1. lead cadmium telluride PbCdTe<sub>2</sub> (space group R-3m): LDA lattice parameter a 4.354 Å, c-axis length 21.28 Å
2. ordered Mg<sub>0.5</sub>Zn<sub>0.5</sub>F<sub>2</sub>, (100) slab, about 13 Å thick ({110} on the underlying tetragonal axes), with Cl for the outermost F: HSE06@PBE calculated min. direct gap 2.821 eV